ScLi2RbSb2 in #164
functional: HSE06
calculated bandgap: 1.00 eV

Ru2MoW3 in #123
functional: PBEsol
remark: doubtful: the cell is unstable against strain in DFT
C11: 268.8 GPa
C12: 397.4 GPa
C13: 259.5 GPa
C33: 426.8 GPa
C44: 123.2 GPa